Calculated properties

crystal  system  theory  remark  E_form, charge state +1 [eV]
self-trapped holes (a peroxide at charge +2) in amorphous InGaZnO4 (cooled at 3 K/ps)  on atoms within a few Å of an O site at the top of the valence band, originally bonded to Ga at 1.86 Å, Zn at 2.01 Å, Ga at 2.08 Å, Zn at 2.16 Å, Fermi level at the conduction band minimum, against the perfect film  r2SCAN  a learned potential made the glass; not checked against measurements, and a related check on crystals missed; a single hole may be bound too weakly; one site in one model; includes a lasting rearrangement of the glass; the holes would rather be in the valence band  1.52